We ran r2SCAN+rVV10 on C₁₀H₁₄CuO₄ in P2₁/c, monoclinic and found that its net moment is 0.03 μB/atom.
We ran r2SCAN on V₂Ru₅GaB₂ in P4/mbm, tetragonal and found that its net moment is 0.00 μB/atom.
We ran r2SCAN+rVV10 on RaFe₂Se₃ in Pm, monoclinic and found that its net moment is 0.00 μB/atom.
We ran r2SCAN on Sr₆PdCu in R3̄, rhombohedral and found that its net moment is 0.03 μB/atom.